Calculated properties

At the r²SCAN+rVV10 with HSE06 band edges level, a P4/nmm BiOF(001)/Pm-3m SrTiO₃(100) heterostructure shows a valence band discontinuity ΔE_v (positive if higher in BiOF) of -0.584 eV and a conduction band discontinuity ΔE_c (positive if higher in BiOF) of 0.283 eV.
According to r²SCAN+rVV10 with HSE06 band edges, R-3m KNdTe2(10-11) on F-43m InP(110) (remark: 4f levels left out) has a valence band discontinuity ΔE_v (positive if higher in KNdTe₂) of 0.255 eV and a conduction band discontinuity ΔE_c (positive if higher in KNdTe₂) of 0.463 eV.